Simulation summary

Q: What does HSE06 give for Cs3Cu3P2 in R-3m?
A: The calculated Eg (direct) is 2.04 eV.

Q: What does HSE06 give for RbCu2Cl3 in Cmcm?
A: The calculated Eg (direct) is 3.55 eV, the density is 3.35 g/cm^3 and the energy relative to competing phases is -8 meV/atom.

Task: estimate the r2SCAN+U result for Ca2FeO3 in C2/m.
Answer: mean atomic volume 12.4 Å³/atom

Q: What does r2SCAN+rVV10 give for Rb3VO3Se in R3c?
A: The K0 is 27 GPa.

Task: estimate the r2SCAN+rVV10 result for Tl3SbTe4 in I-43m.
Answer: density 7.52 g/cm^3, energy relative to competing phases 55 meV/atom and E_coh 2.69 eV atom⁻¹

Task: estimate the r2SCAN result for TiPdAl in P-62m.
Answer: density 6.44 g/cm^3, E_coh 4.80 eV atom⁻¹ and total density of states (TDOS) at EF 0.269 per eV per atom

Task: estimate the r2SCAN+U result for MnFe2O4 in Ima2.
Answer: energy relative to competing phases 27 meV/atom

Q: What does r2SCAN+U give for spinel MnIn2O4?
A: The net magnetic moment μ is 0.00 Bohr magnetons per atom.